Calculated properties

According to DFT (PBEsol), WGeSi (space group P4/nmm, #129) has an elastic constant C33 of 441.8 GPa and an elastic constant C44 of 180.6 GPa. At the DFT (PBEsol) level, Mg₂AsBr (space group R3m, #160) shows an elastic constant C33 of 29.34 GPa and an elastic constant C44 of 7.95 GPa. At the DFT (LDA) level, barium strontium fluoride (BaSrF₄) (space group R3̄m, #166) shows an elastic constant C33 of 123.2 GPa and an elastic constant C44 of 32.24 GPa. According to DFT (PBEsol), the Li-Mg-Bi compound Li₂MgBi (space group P4/mmm, #123) has an elastic constant C33 of 58.48 GPa, an elastic constant C44 of 25.14 GPa, a Poisson's ratio (Hill average) of 0.169, a longitudinal speed of sound in a polycrystal of 3.829 km/s, a transverse speed of sound in a polycrystal of 2.417 km/s and an elastic Debye temperature of 287.2 K. According to DFT (PBE), the Ta-Co-Ag compound TaCo₂Ag (space group P4/mmm, #123) has an elastic constant C33 of 281.1 GPa and an elastic constant C44 of 134.3 GPa. According to DFT (PBE), hafnium niobium chromium nitride (HfNbCrN₃) (space group P3m1, #156) has an elastic constant C33 of 296.9 GPa, an elastic constant C44 of 67.30 GPa, a Poisson's ratio (Hill average) of 0.313, a longitudinal speed of sound in a polycrystal of 6.130 km/s, a transverse speed of sound in a polycrystal of 3.201 km/s and an elastic Debye temperature of 485.2 K. According to DFT (PBEsol), YFeNiSi2 (space group I-4m2) has an elastic constant C33 of 250.9 GPa, an elastic constant C44 of 112.9 GPa, a Poisson's ratio (Hill average) of 0.241, a longitudinal speed of sound in a polycrystal of 6.888 km/s, a transverse speed of sound in a polycrystal of 4.022 km/s and an elastic Debye temperature of 545.8 K. At the PBE+D3(BJ) level, hafnium zirconium titanium sulfide (Hf₄Zr₃TiS₁₆) (space group P3̄m1, #164) shows an elastic constant C33 of 45.19 GPa, an elastic constant C44 of 12.66 GPa, a highest zone-centre vibration of the computed cell of 347.6 cm⁻¹ and an energy of mixing from HfZrS4 and HfTiS4 in the P-3m1 structure of 2.051 meV/atom. According to DFT (PBE), tantalum tungsten nitride (TaW₂N₃) (space group P6̄m2, #187) has an elastic constant C33 of 693.8 GPa and an elastic constant C44 of 124.8 GPa. According to DFT (PBEsol), indium aluminum oxide (InAlO₃) (space group R3c, #161) has an elastic constant C33 of 255.5 GPa, an elastic constant C44 of 93.89 GPa, a Poisson's ratio (Hill average) of 0.267, a longitudinal speed of sound in a polycrystal of 7.210 km/s, a transverse speed of sound in a polycrystal of 4.066 km/s and an elastic Debye temperature of 619.9 K. At the DFT (PBE) level, Hf₃CN₂ (space group I4/mmm, #139) shows an elastic constant C33 of 518.6 GPa, an elastic constant C44 of 160.5 GPa, a Poisson's ratio (Hill average) of 0.212, a longitudinal speed of sound in a polycrystal of 6.108 km/s, a transverse speed of sound in a polycrystal of 3.691 km/s and an elastic Debye temperature of 529.9 K. At the DFT (PBEsol) level, SnGe7Si4 (space group P3m1) shows an elastic constant C33 of 162.7 GPa, an elastic constant C44 of 37.62 GPa, a Poisson's ratio (Hill average) of 0.244 and a Vickers hardness (empirical estimate) of 6.738 GPa. According to DFT (PBE), InAlBAs3 (space group P3m1) has an elastic constant C33 of 167.6 GPa and an elastic constant C44 of 33.44 GPa. According to PBE+D3(BJ), SnTaS₂Se₂ (space group P3m1, #156) has an elastic constant C33 of 45.02 GPa and an elastic constant C44 of 14.12 GPa. According to DFT (r2SCAN), AlB2-type YB₂ has an elastic constant C33 of 358.6 GPa, an elastic constant C44 of 166.9 GPa, a Poisson's ratio (Hill average) of 0.142, a longitudinal speed of sound in a polycrystal of 8.647 km/s, a transverse speed of sound in a polycrystal of 5.586 km/s and an elastic Debye temperature of 794.0 K. At the DFT (PBE) level, K5Sr2P3 (space group I4/mmm) shows an elastic constant C33 of 32.87 GPa, an elastic constant C44 of 10.48 GPa, a highest zone-centre vibration of the computed cell of 204.4 cm⁻¹, a Poisson's ratio (Hill average) of 0.254, a longitudinal speed of sound in a polycrystal of 3.974 km/s and a transverse speed of sound in a polycrystal of 2.282 km/s. At the DFT (LDA) level, Sn₂TiS₃Se₃ (space group P3m1, #156) shows an elastic constant C33 of 35.92 GPa, an elastic constant C44 of 13.41 GPa and a Poisson's ratio (Hill average) of 0.244. According to DFT (PBEsol), LiBaPdH3 (space group P63/mmc) has an elastic constant C33 of 119.6 GPa, an elastic constant C44 of 9.37 GPa, a highest zone-centre vibration of the computed cell of 1501 cm⁻¹, a Poisson's ratio (Hill average) of 0.306, a longitudinal speed of sound in a polycrystal of 3.768 km/s and a transverse speed of sound in a polycrystal of 1.993 km/s. According to DFT (PBE), lead cadmium telluride (PbCdTe₂) (space group R3̄m, #166) has an elastic constant C33 of 64.13 GPa and an elastic constant C44 of 21.78 GPa. According to PBE+D3(BJ), In₄Se₃S (space group R3m, #160) has an elastic constant C33 of 34.76 GPa, an elastic constant C44 of 10.66 GPa, a highest zone-centre vibration of the computed cell of 255.9 cm⁻¹ and a Poisson's ratio (Hill average) of 0.272. At the DFT (PBE) level, calcium zirconium oxide (CaZrO₃) (space group P3m1, #156) shows an elastic constant C33 of 170.1 GPa, an elastic constant C44 of 78.87 GPa, a Poisson's ratio (Hill average) of 0.383, a longitudinal speed of sound in a polycrystal of 6.359 km/s, a transverse speed of sound in a polycrystal of 2.770 km/s and an elastic Debye temperature of 396.9 K. According to DFT (PBEsol), tantalum molybdenum nitride (TaMo₃N₄) (space group P6̄m2, #187) has an elastic constant C33 of 799.8 GPa, an elastic constant C44 of 256.9 GPa and a Poisson's ratio (Hill average) of 0.235. At the DFT (LDA) level, the Li-Mg-Cd compound Li₄Mg₃Cd (space group R3̄m, #166) shows an elastic constant C33 of 74.98 GPa, an elastic constant C44 of 16.34 GPa and a Poisson's ratio (Hill average) of 0.251. At the DFT (r2SCAN) level, potassium rubidium tin oxide (KRbSn₂O₃) (space group R3̄m, #166) shows an elastic constant C33 of 42.97 GPa, an elastic constant C44 of 17.16 GPa, a highest zone-centre vibration of the computed cell of 714.1 cm⁻¹, a Poisson's ratio (Hill average) of 0.181, a longitudinal speed of sound in a polycrystal of 3.775 km/s and a transverse speed of sound in a polycrystal of 2.356 km/s.